Simulation summary

[PBEsol] In5GaP4Sb2 (No. 8), -1.6% isotropic strain within the (001) plane: volume = 26.7 Å^3/atom
[PET-OMat-S (machine-learned potential)] Ni5ZnAl2 (No. 65): volume = 11.6 Å^3/atom
[PET-OMAD-S (machine-learned potential)] MoRh8 (No. 139), -2% isotropic strain within the (001) plane: volume = 13.3 Å^3/atom
[EAM (force field)] TiPd2Ag4 (No. 12), at p = 20 GPa: volume = 14.7 Å^3/atom
[PET-OMat-S (machine-learned potential)] Sc4CoGa3 (No. 25): volume = 18.8 Å^3/atom
[rVV10] Cu3Al2InSe6 (No. 5): volume = 22.7 Å^3/atom
[HSE06+D3(BJ)] C22H12Se4 (No. 2): volume = 11.3 Å^3/atom
[PET-OMat-S (machine-learned potential)] NbW5Mo (Fmm2), -1% biaxial strain in the (010) plane: volume = 16.2 Å^3/atom